Simulation summary

1. lattice diffusion of Ge in fcc Au: DFT (PBEsol) (remark: the same calculation in r2SCAN missed its lab check) Ge_Au–V_Au pair migration barrier 0.53 eV
2. Si(100)-(2×1), with one OH and one H on each dimer, and every OH on the same side of the row, band of the symmetric C-H stretch of CH2 bonded to C and N (the higher in wavenumber of 2 such; one mode per cell) at the reacting site after the step O-H* + Hf(NEtMe)4 → O-Hf(NEtMe)3* + HNEtMe, 1.2 nm² cell: rev-vdW-DF2 (remark: the product may have lower forms) mean internuclear distance r of the bonds taking part in the stretch 1.110 Å
3. amorphous Ga-Zn oxide (Ga:Zn = 1:5), O atom (bonded to 4 Zn; 2.07 Å from the defect) at an O vacancy holding two H (charge +2; as one H on metal and a hydroxyl; the missing O was bonded to 4 Zn; nearest metals Zn at 2.1 Å, Zn at 2.2 Å, Zn at 2.3 Å, Zn at 2.8 Å and Zn at 3.7 Å): LAK on r2SCAN geometries (remark: such values missed their lab check; a learned potential made the glass) C_Q(¹⁷O) -3.39 MHz
4. IGZO (P2/m, No. 10), nearest-neighbor Si_Ga–Va_O pair, cation-ordered structure, O site coordinated by 1 Ga + 3 In, average distance 2.15 Å, total magnetic moment 1 μB for q = +2 and 0 μB for q = +1, metastable configuration for q = +1: r2SCAN meta-GGA (remark: one charge is never the lowest (negative U); the pair isn't bound at some charges; such energies were too low in their lab check) vertical electron photoionization energy of the defect in charge state +1 0.87 eV, vertical optical emission energy, defect to valence band, charge +1 before capture 0.92 eV
5. the gas-phase reaction TaF4(OSiMe3) → TaF4 + OSiMe3: PBE0-D3(BJ) length of the Ta-O bond to the dissociating ligand before dissociation 1.824 Å, total WMBO to the leaving ligand 1.16, relaxed bond force constant k_relaxed for the bond that dissociates 520 N/m, Σq_Bader over the atoms of the leaving ligand, reactant state -0.49 e, electronic dissociation energy to frozen fragments 589 kJ/mol
6. hydroxylated ZrO2(-111) in the monoclinic phase, with 4.5 bridging OH/nm², reaction HfCp(OMe)3 → Hf(C5H5)(OMe)2* + OMe* (with one of the surface's OH pulled off it and onto the Hf; HfCp(OMe)3 = (cyclopentadienyl)trimethoxohafnium), 1.33 nm² supercell, gas pressure 10 Pa: transition-state theory on r2SCAN+rVV10 (remark: this method missed its lab check on sticking probabilities; includes a rearrangement of the surface; with estimated vibrations) log10(ν / s⁻¹) of the reaction out of the adsorbed state at 250 °C 14.3, log10 of the first-order rate constant for reaction of the adsorbed species, in s⁻¹, at 250 °C 3.6
7. AlHCl on Ru(0001): rev-vdW-DF2 shortest adsorbate-to-substrate Al–Ru bond distance 2.48 Å, shortest adsorbate-to-substrate H–Ru bond distance 1.68 Å, Al–Cl bond length in the adsorbate 2.10 Å, Al–H bond length in the adsorbate 1.95 Å
8. amorphous form of In2O3, In atom (bonded to 6 O; to 5 O without the defect; 3.47 Å from the defect) at an O vacancy (charge +2; the missing O was bonded to 4 In; nearest metals In at 1.9 Å, In at 2.3 Å, In at 2.6 Å, In at 2.8 Å and In at 3.0 Å): r2SCAN meta-GGA (remark: such values missed their lab check, which had only other elements; a learned potential made the glass) ¹¹⁵In NMR quadrupolar coupling parameter C_Q 319 MHz, asymmetry parameter of the nuclear quadrupole interaction 0.37